Calculated properties

ωB97M-V//r²SCAN+rVV10 run on hydroxylated α-Al2O3(0001), with 15.3 bridging OH per nm², reaction O-HfCl3* + H2O → O-HfCl2(OH)* + HCl (co-reactant's ligand exchange; following O-H* + HfCl4 → O-HfCl3* + HCl; the grafted Hf is bonded to one O and two OH of the surface), 1.37 nm² cell (remark: r2SCAN+rVV10 missed its lab check on barriers) finished: energy barrier measured from the adsorbed state = 0.71 eV, apparent barrier referenced to separated reactants = -0.02 eV, E_b,rev referenced to the adsorbed products = 0.07 eV, energetic span δE, max(E_j − E_i) with state j after state i, desorption included = 1.11 eV
r²SCAN + Boltzmann transport run on CsCl-type NiAl(110) roughened by a two-layer-high mound of about one monolayer of its own atoms, 93 Å² surface cell (remark: this method missed its lab check on pure metals) finished: diffuse scattering fraction 1 - p (0 for specular scattering) = 0.890, Δρ·d per surface, thick-film limit, averaged over current directions = 12.32 μΩ cm nm, surface-scattering contribution to the resistivity–thickness product per surface, thick-film limit, current along [001] = 8.55 μΩ cm nm, surface-scattering contribution to the resistivity–thickness product per surface, thick-film limit, current along [1-10] = 16.11 μΩ cm nm
DD-RSH-CAM run on 4H-SiC, Re on the Si site (Re_Si), 2b site, CN = 4 (C), d_avg = 1.89 Å (remark: spin-orbit coupling matters here, and is left out; less sure for a partly filled d or f shell; a charge may not be stable) finished: (+2/+1) CTL above the VBM = 0.26 eV, (+2/+1) CTL below the CBM = 3.08 eV
B2GP-PLYP-D3(BJ)//ωB97X-D3(BJ) run on gaseous CoMe2, name: dimethylcobalt (remark: not checked against measurements; not a one-electron transition, so may not be a spectrum's first strong band) finished: IE_v = 8.65 eV
r²SCAN with spin–orbit coupling + Boltzmann transport with a constant mean free path run on BeAu [P2_13], cell and coordinates from the r²SCAN meta-GGA (remark: not checked against measurements) finished: transverse Lorentz-force magnetoresistance Δρ/ρ (mean over three axes, B × MFP = 100 T nm) = 2.1 %, transverse Lorentz-force magnetoresistance Δρ/ρ (mean over three axes, B × MFP = 1000 T nm) = 63 %, three-axis-averaged longitudinal orbital magnetoresistance at Bλ = 100 T·nm = 0.75 %, three-axis-averaged longitudinal orbital magnetoresistance at Bλ = 1000 T·nm = 16 %
ωB97M-V//PBE0-D3(BJ) run on the gas-phase reaction CoCl2 + NH3 → CoCl(NH2) + HCl (remark: not checked against measurements) finished: reaction enthalpy at 298 K = 103.5 kJ mol⁻¹, reaction free energy at 298 K and 1 bar = 99 kJ mol⁻¹, reaction free energy at 500 K and 1 bar = 96 kJ mol⁻¹, reaction free energy at 700 K and 1 bar = 93 kJ mol⁻¹
r²SCAN+rVV10 run on HfO2(-111) (monoclinic, chlorinated surface, 9.2 Cl/nm²), ligand transfer Cl* + Hhfac → hfac* + HCl, which hands hfac to a top Hf atom (originally bonded to 4 O and 3 Cl), surface unit cell of 1.31 nm² (remark: not checked against measurements; includes the strain of a crowded layer) finished: binding energy of the reactant on the surface before reaction (negative if bound) = -0.55 eV
harmonic transition-state theory on optB88-vdW//rev-vdW-DF2 run on surface reaction CH2CO(ads) + O(ads) → CHCO(ads) + OH(ads) on Rh(111) (remark: the same calculation in rev-vdW-DF2 missed its lab check on barriers; a lower path, on which other bonds change too, may exist) finished: log10(k_f/s⁻¹) at 200 °C, per site at unit coverages = -0.2, log10(k_f/s⁻¹) at 300 °C, per site at unit coverages = 2.3, log10(k_f/s⁻¹) at 400 °C, per site at unit coverages = 4.0, log10(k_rev/s⁻¹) at 300 °C, per site at unit coverages = 2.2
DD-PBE0 on r²SCAN geometries run on one additional La atom in an H-free amorphous SiOC network with 9% C, net charge +3, Fermi energy at midgap, cell average over ground-state sites (remark: not checked against measurements; the glass is a bond-switching model) finished: dissolution energy with respect to a free La atom = -4.89 eV
a collision-limit estimate on ωB97M(2)//PBE0-D3(BJ) with Lindemann falloff run on gas-phase reaction SiClF3 → SiF3 + Cl (remark: not checked against measurements) finished: log10(k_max / s⁻¹) at 300 °C in 100 Pa N2, with k_max an upper bound on the rate constant = -28.1
transition-state theory on rev-vdW-DF2//r²SCAN+rVV10 run on a-Si3N4 with 4.3 NH2/nm² and 4.3 NH/nm², reaction N-H* + Ru(EtCp)2 → N-Ru(EtCp)* + EtCpH (Ru(EtCp)2 = bis(ethylcyclopentadienyl)ruthenium) at a full inhibitor layer of butanoic acid (bound by nPrCOOH + NH2* → C4H7O2* + NH3; 4.3 per nm²), 1.16 nm² supercell, gas pressure 10 Pa (remark: not checked against measurements; from a constrained structure, not a true saddle; its edge-sharing tetrahedra may be unusually reactive; one patch of a glass that a learned potential made; the final products' energy is unknown; the slab has a lower form; with estimated vibrations) finished: log10 of the net rate per site in s⁻¹ at 150 °C, ignoring competing reactions = -67.3, log10 of the net rate per site in s⁻¹ at 250 °C, ignoring competing reactions = -54.7, log10 of the net rate per site in s⁻¹ at 350 °C, ignoring competing reactions = -46.2
transition-state theory on PBE0-D3(BJ)//ωB97M-V run on gas-phase reaction InI3 + HF → InFI2 + HI (remark: not checked against measurements; the saddle lies below the separated products; the barrier from the reactants' complex may be much higher) finished: log10 of the rate per molecule in s⁻¹ at a co-reactant partial pressure of 100 Pa and 200 °C = -2.3, log10 of the rate per molecule in s⁻¹ at a co-reactant partial pressure of 100 Pa and 300 °C = -1.0, log10 of the rate per molecule in s⁻¹ at a co-reactant partial pressure of 100 Pa and 400 °C = -0.4
DD-PBE0 on HSE06 geometries run on hexagonal GaN, pair made of a vacant Ga site and Ge on the Ga site (Va_Ga–Ge_Ga), charge +1, spin 3/2, about C1 symmetry, nucleus: N with 3 Ga at 1.93 to 1.94 Å, with the most spin (remark: the ground state is unsure) finished: ¹⁴N Fermi contact hyperfine constant = 10.6 MHz, ¹⁴N anisotropic hyperfine constant b (A∥ = a + 2b) = 12.8 MHz, e²Qq/h (¹⁴N) = 4.24 MHz, atomic spin population (Voronoi partitioning) = 0.847 electrons
r²SCAN+rVV10 run on HfF4(100), ligand transfer F* + Ga(NMe2)3 → NMe2* + GaF(NMe2)2, which hands NMe2 to a top Hf atom (originally bonded to 6 F), 1.52 nm² cell finished: atomic charge of the reacting Hf atom at the transition state from Bader analysis = 2.83 e, atomic charge of the reacting F atom at the transition state from Bader analysis = -0.75 e, atomic charge of the reacting Ga atom at the transition state from Bader analysis = 1.80 e, atomic charge of the reacting N atom at the transition state from Bader analysis = -1.26 e
r²SCAN-D4//ωB97X-D3(BJ) run on gaseous HfF2(NH3), name: amminedifluorohafnium (remark: the spin-orbit correction may lower a closed shell slightly too much) finished: singlet–triplet electronic energy gap (E_T − E_S) = 0.39 eV
ωB97M-V//ωB97X-D3(BJ) run on gaseous AlBr3(NCMe), name: (acetonitrile)tribromoaluminium finished: cation energy change on optimisation from the neutral molecule's geometry = -0.65 eV, ΔE for anion relaxation from the neutral equilibrium structure = -1.22 eV
one-shot HSE06 on r²SCAN+rVV10 orbitals and geometries run on a free-standing (112) film of 8 cation layers cut from tetragonal (P42/nmc) Hf0.5Zr0.5O2, indexed on a 3.6 × 3.6 × 5.2 Å cell, Hf and Zr in alternate planes, with 3 H2O taken up on each face per 37 Å² cell (remark: this method missed its lab check; it may have no barrier to the lower form; some molecules are loosely bound and turn easily; sensitive to the arrangement of H; only metastable; the k-mesh can miss a band edge) finished: E_vac − E_VBM(bulk) averaged over both surfaces = 7.89 eV
r²SCAN on r²SCAN+rVV10 geometries run on bare Mo(110), surface Mo atom (bonded to 10 Mo, and to Cl of the adsorbate; level with the adsorbate-free surface's top heavy atom; one of 7 alike) beside reacted Si2Cl6 (split into 2 × ClSi (on Mo) and 4 × Cl (on Mo)), coverage 0.89 per nm² (remark: other products may be lower) finished: Bader effective charge of molybdenum in the ground state = 0.16 e, final-state partial charge on Mo from Bader analysis, including the charge of the core hole = -0.26 e, CLS_max − CLS_min for Mo 3d5/2 over like atoms (initial state) = 0.09 eV
r²SCAN+rVV10 run on wurtzite GaN with 25% Ca and 12.5% Ta on the cation sublattice, relaxed lattice parameters and positions (zero stress), one Ga30Ca12Ta6N48 SQS, no configurational averaging finished: density (ρ) = 5.691 g cm⁻³, effective polar-mode frequency perpendicular to the c-axis = 452 cm-1, effective polar phonon frequency (∥ c) = 390 cm-1
r²SCAN+rVV10 run on amorphous As2Se3, reaction As-As + H2O → As-OH + H-As of one molecule with one As-As bond, at one 2.48 Å bond picked as typical, with the attacked As bonded to 2 Se and 1 As, and the leaving As to 2 Se and 1 As at angles of 87° and 88° to the bond, at the transition state (remark: a learned potential made the glass; other bonds change too) finished: net Bader charge of the arsenic atom under attack = 0.78 e, Bader charge of the leaving arsenic = 0.10 e, atoms-in-molecules (AIM) net charge of the molecule's oxygen = -1.17 e, Bader charge of the transferred hydrogen = 0.41 e
DFT (r2SCAN) run on a-In–Ga–Zn–O with cation ratio In:Ga:Zn = 5:1:6, Zn atom (bonded to 4 O; to 5 O without the defect; 2.36 Å from the defect) at an O vacancy (charge +2; the missing O was bonded to 1 In and 3 Zn; nearest metals Zn at 2.0 Å, In at 2.3 Å, Zn at 2.4 Å, Zn at 2.5 Å and In at 3.6 Å) (remark: not checked against measurements; a learned potential made the glass; without the cell's charged background, about 0.2 eV higher per unit of positive charge; with the core hole its sign may differ) finished: Zn 1s BE shift (initial state only) vs. mean Zn BE of the defect-free film = 0.35 eV, initial-state ΔBE(Zn 1s) vs. the same atom without the defect = 0.65 eV
CCSD(T)//ωB97X-D3(BJ) run on gaseous CHF2Br, name: bromodifluoromethane finished: IE_v = 11.44 eV, adiabatic ionisation energy = 11.03 eV
PBEsol on r²SCAN+rVV10 geometries run on rock-salt MgO with 4 Ba for Mg in 16 formula units, one quasi-random cell, stress-free, space group P1, pseudocubic axes a ≤ b ≤ c (remark: this method missed its lab check; the rock-salt cell is probably only metastable; the rock-salt cell is partly reconstructed) finished: high-frequency dielectric constant along a = 3.73, high-frequency relative permittivity ε_∞ in the b direction = 3.84, optical dielectric constant along the c axis = 3.72
RPBE + defect scattering theory run on Mo5Si3 [I4/mcm], vacant Si site (Va_Si), the 8h Si site (remark: not checked against measurements) finished: isotropic average of the dilute-limit defect resistivity per at.% = 22.8 μΩ cm per at.%